| formula | space group | case | functional | result | experimental value |
|---|---|---|---|---|---|
| orthorhombic Al4 Ga1 P5 | #44 | - | GGA-PBEsol | softest optical mode frequency at q = 0 (negative if unstable) 87.13 cm^-1 | - |
| GaAl3As4 | Cm | - | GGA-PBEsol | softest optical mode frequency at q = 0 (negative if unstable) 65.02 cm^-1; mean clamped-ion dielectric constant 10.48; isotropically averaged refractive index n(λ → ∞) 3.237 | Al0.75Ga0.25As (alloy, F-43m): refractive index 3.08 (film, at 1310 nm, m-line grating coupling) |
| In3GaSe4 | Cmmm | - | GGA-PBEsol | softest optical mode frequency at q = 0 (negative if unstable) 48.63 cm^-1 | - |
| wurtzite GaAs | #186 | +1.5% strain along the [0001] axis, no transverse cell relaxation | PW91 | softest optical mode frequency at q = 0 (negative if unstable) 57.34 cm^-1 | - |